Simulation summary

Calculations on gaseous Zr(C20H29)(C7H7) (C20H29 has SMILES c1c(C2CCCC2)c[c-](C2CCCC2)c1C1CCCC1, C7H7 has SMILES C1=CC=C[CH-]C=C1) (from the crystal with space group Pna21, 8 formula units per primitive cell, an ordered model of a disordered crystal) with r2SCAN on an unrelaxed geometry taken from a crystal yield a S = 1 state energy relative to S = 0 of 185 kJ/mol.
Calculations on gaseous Cr(C7H5F3)(C7H5N) (C7H5F3 has SMILES FC(F)(F)c1ccccc1, C7H5N has SMILES N#Cc1ccccc1) (from the crystal with space group P21/c, Z = 4 per primitive cell) with r2SCAN on an unrelaxed geometry taken from a crystal yield a S = 1 state energy relative to S = 0 of 138 kJ/mol and a S = 2 state energy relative to S = 0 of 354 kJ/mol.